First-principles data

With GGA-PBEsol, we obtain for a (111)-oriented slab of molybdenum dioxide (MoO2) (approx. thickness 8 Å, S instead of the outermost O) a near-Fermi-level density of states (DOS, window half-width ≈ 0.2 eV) of 0.667 states/eV per atom, a spin polarisation of the electronic states near the Fermi level of -7.65 % and a maximum local spin moment of 1.213 μB. Calculations on a (001)-oriented slab of TiCo (approx. thickness 8 Å, Ir instead of the outermost Co) with GGA-PBEsol yield a near-Fermi-level density of states (DOS, window half-width ≈ 0.2 eV) of 0.708 states/eV per atom. With vdW-DF3-opt1, we obtain for the (101) face of ZrTa5Nb4 (space group P4/mmm) (film thickness 9.7 Å) a near-Fermi-level density of states (DOS, window half-width ≈ 0.2 eV) of 1.131 states/eV per atom. Calculations on Y3NiCu2Al3 (space group P-62m) with LDA yield a near-Fermi-level density of states (DOS, window half-width ≈ 0.2 eV) of 0.788 states/eV per atom.